Compound; Case; Method; ΔZPE‡ (relative to the adsorbed state) [eV]; Zero-point energy difference, transition state minus isolated reactants [eV]; Zero-point energy term in the adsorption energy of the pre-reaction complex [eV]; ΔE_ZPE for forming the product from the separated reactants [eV]
Si(100)-(2×1), with one F on each dimer atom; "etch step (*Ge)2(*SiF)SiF + HF(g) → (*Ge)(*SiF)SiF2 + *GeH (HF breaking the Si-Ge back bond; Ge in place of two of the site's Si neighbours), 1.18 nm² cell"; r²SCAN+rVV10; -0.08; -0.03; 0.05; 0.02